Simulation summary

| formula | space group | theory | result | expt. |
|---|---|---|---|---|
| MnAlSi | Fdd2 | GGA-PBE | density 4.97 g/cm³; energy above competing phases 31 meV/atom; cohesive energy 4.32 eV/atom | - |
| Ta2CSe2 | P-3m1 | r2SCAN+rVV10 | density 10.22 g/cm³; energy above competing phases -68 meV/atom; cohesive energy 6.88 eV/atom; states at Fermi level 0.16 per eV per atom | - |
| gadolinium trichloride (GdCl<sub>3</sub>) | Cmcm | r²SCAN | density 4.31 g/cm³; cohesive energy 4.58 eV/atom | density = 4.515 g/cm³ (orthorhombic, 298 K, X-ray density) |
| AlFeCs<sub>2</sub>O<sub>4</sub> | Pmn2<sub>1</sub> | GGA-PBE | density 4.64 g/cm³; energy above competing phases 59 meV/atom; cohesive energy 4.71 eV/atom | - |